DFT results

orthorhombic Sr₂NiIrAl₄ (space group Amm2), recoil-free γ-ray resonance absorption by iridium-193
functional: DFT (r2SCAN)
Ir IS vs. Ir metal: 1.16 mm/s

orthorhombic LuGe₂ (space group Cmcm)
functional: DFT (r2SCAN)
Lu 5d partial density of states at the Fermi level per eV per Lu atom: 0.46
Lu 4f partial density of states at the Fermi level per eV per Lu atom: 0.004
Ge 4s partial density of states at the Fermi level per eV per Ge atom: 0.027
Ge 4p partial density of states at the Fermi level per eV per Ge atom: 0.29

Ba4PdPt3 (space group Pmm2)
functional: DFT (r2SCAN)
remark: metallic, and in good metals electrons carry most of the heat
ratio of bulk modulus to shear modulus: 2.52
longitudinal speed of sound: 2.76 km/s
shear sound velocity: 1.41 km/s
Debye velocity: 1.58 km/s
Debye temperature θ_D: 151 K
minimum lattice thermal conductivity: 0.32 W/(m K)

Sc2ZrPt2 (space group P4/mbm)
functional: DFT (r2SCAN)
number of electrons in occupied 3d states per Sc atom: 1.7
centroid of the occupied Sc 3d PDOS (E_F = 0): -2.49 eV
number of electrons in occupied 4d states per Zr atom: 3.1
centroid of the occupied Zr 4d PDOS (E_F = 0): -2.06 eV
number of electrons in occupied 5d states per Pt atom: 9.0
centroid of the occupied Pt 5d PDOS (E_F = 0): -3.96 eV

trigonal Sr₃CoTa₂O₉ (space group P3̄m1)
functional: r²SCAN+U
total magnetic moment per atom: 0.00 μB/atom

rhombohedral ZrHTeI (space group R3m)
functional: r²SCAN+rVV10
conduction-band effective mass: 0.71 mₑ

rhombohedral MgPd₄Ga₃ (space group R3̄m)
functional: DFT (r2SCAN)
bare plasma frequency ω_pl: 6.37 eV
rms electron group velocity at E_F: 8.82 ×10⁵ m/s
resistivity–mean free path product (ρλ): 11.4 ×10⁻¹⁶ Ω m²
ω_p,min: 4.71 eV
ω_p,max: 7.05 eV
product of bulk resistivity and mean free path (ρ_0λ) along the optimal axis: 9.56 ×10⁻¹⁶ Ω m²

YMnSe3 (space group Pnma)
functional: DFT (r2SCAN)
bare plasma frequency ω_pl: 1.37 eV
rms electron group velocity at E_F: 2.43 ×10⁵ m/s
resistivity–mean free path product (ρλ): 72.5 ×10⁻¹⁶ Ω m²
ω_p,min: 1.06 eV
ω_p,max: 1.65 eV
product of bulk resistivity and mean free path (ρ_0λ) along the optimal axis: 54.1 ×10⁻¹⁶ Ω m²